When the (1 0 0) α-tungstic oxide surface in P4/ncc, no. 130 (13.1 Å film) is calculated with GGA-PBEsol, the surface energy is 0.92 J/m2. When the (100) surface of ZrGeO4 in I-4m2 (7.7 Å film) is calculated with rigid-ion Morse (force field), the surface energy is 1.78 J/m2. When the (0 0 1) MnAu2 surface in I4/mmm, no. 139 (4.3 Å film) is calculated with MACE-MPA-0 (machine-learned potential), the surface energy is 1.06 J/m2. We ran r²SCAN on the (0 0 1) AlCu surface in Pmmn, no. 59 (20.7 Å film) (remark: doubtful: it includes the strain energy of another functional's geometry) and found that its surface energy is 1.47 J/m2. When the (0 0 1) monoclinic cobalt diarsenide surface (10.6 Å film) is calculated with PET-OMat-S (machine-learned potential), the surface energy is 0.81 J/m2. We ran PET-OMat-S (machine-learned potential) on the (11-20) surface of CaHfNP in R3m (3.5 Å film) and found that its surface energy is 0.72 J/m2. We ran GGA-PBEsol on the (0 0 1) beta-iron tetraphosphide surface (13.7 Å film) (remark: doubtful) and found that its surface energy is 1.01 J/m2. When the (100) surface of SrPd2As2 in I4/mmm (4.4 Å film) is calculated with MACE-MPA-0 (machine-learned potential), the surface energy is 0.67 J/m2. We ran PET-OMat-S (machine-learned potential) on the (10-10) NiAuSn2 surface in P-3m1, no. 164 (10.8 Å film) and found that its surface energy is 0.71 J/m2. When the (10-10) HfTi2N3 surface in P-3m1, no. 164 (5.3 Å film) is calculated with GGA-PBEsol, the surface energy is 3.01 J/m2. We ran LDA on the (0 0 1) fcc lanthanum metal surface (20.6 Å film) (remark: doubtful: it includes the strain energy of another functional's geometry) and found that its surface energy is 0.86 J/m2. We ran PET-OMat-S (machine-learned potential) on the (0 1 0) Y2Sc3N5 surface in Immm, no. 71 (7.0 Å film) and found that its surface energy is 1.05 J/m2. When the (1 0 0) Rb2SiBrI5 surface in I4mm, no. 107 (3.9 Å film) is calculated with r²SCAN, the surface energy is 0.11 J/m2. We ran PET-OMat-S (machine-learned potential) on the (0 1 0) CoAl6 surface in Immm, no. 71 (9.4 Å film) and found that its surface energy is 1.12 J/m2. When the (0 1 0) GaAl2PAs2 surface in Imm2, no. 44 (6.0 Å film) is calculated with MACE-MPA-0+D3(BJ) (machine-learned potential), the surface energy is 0.92 J/m2. We ran GGA-PBE on the (11-20) ordered Hf0.5Zr0.5N surface in P-6m2, no. 187 (6.3 Å film) and found that its surface energy is 2.39 J/m2. We ran GGA-PBE on the (1 0 0) Li2Mg surface in Cmcm, no. 63 (9.8 Å film) and found that its surface energy is 0.59 J/m2. We ran LDA on the (0 1 0) nitrate of potash phase IV surface in Pnma, no. 62 (5.3 Å film) and found that its surface energy is 0.32 J/m2. We ran GGA-PBEsol on the (11-20) ordered Ta0.5Nb0.5N surface in P-6m2, no. 187 (7.4 Å film) and found that its surface energy is 2.91 J/m2. We ran r2SCAN+rVV10 on the (001) surface of HfNi4As2 in P42/mnm (5.6 Å film) (remark: doubtful: it includes the strain energy of another functional's geometry) and found that its surface energy is 2.04 J/m2. We ran PBE+D3(BJ) on the (0 1 0) Si2GeN4 surface in P21/m, no. 11 (5.9 Å film) (remark: doubtful: it includes the strain energy of another functional's geometry) and found that its surface energy is 2.64 J/m2. When the (11-20) InAl2P2As surface in P3m1, no. 156 (10.0 Å film) is calculated with GGA-PBEsol, the surface energy is 0.79 J/m2. When the (1 0 0) ordered Ga0.5Al0.5As surface in Pmn21, no. 31 (12.2 Å film) is calculated with PET-MAD-S 1.6 (machine-learned potential), the surface energy is 0.76 J/m2. We ran GGA-PBEsol on the (1 1 0) half-Heusler yttrium platinum antimonide surface (6.9 Å film) and found that its surface energy is 1.32 J/m2. When the (1 1 0) BeOs2Si surface in Fm-3m, no. 225 (6.1 Å film) is calculated with MACE-MPA-0 (machine-learned potential), the surface energy is 2.29 J/m2. We ran LDA on the (1 0 0) MnFeNi2 surface in I-4m2, no. 119 (5.2 Å film) (remark: not the ground state; doubtful: it includes the strain energy of another functional's geometry) and found that its surface energy is 3.19 J/m2. We ran GGA-PBE on the (11-20) ordered Hf0.5Zr0.5 surface in P-6m2, no. 187 (6.4 Å film) and found that its surface energy is 1.76 J/m2. When the (0 0 1) rocksalt lead monoselenide surface in Fm-3m, no. 225 (9.2 Å film) is calculated with WC (remark: doubtful: it includes the strain energy of another functional's geometry), the surface energy is 0.29 J/m2. We ran SevenNet-0 (machine-learned potential) on the (010) surface of SnGeO4 in Cmmm (9.8 Å film) and found that its surface energy is 0.98 J/m2. When the (11-20) ordered FeTe0.5Se0.5 surface in R-3m, no. 166 (7.3 Å film) is calculated with GGA-PBEsol (remark: doubtful), the surface energy is 0.85 J/m2. When the (100) surface of Co2C in Pnnm (6.5 Å film) is calculated with r²SCAN (remark: doubtful: it includes the strain energy of another functional's geometry), the surface energy is 2.28 J/m2. We ran GGA-PBE on the (11-20) Sc2V surface in P-6m2, no. 187 (11.7 Å film) (remark: doubtful: it includes the strain energy of another functional's geometry) and found that its surface energy is 1.54 J/m2.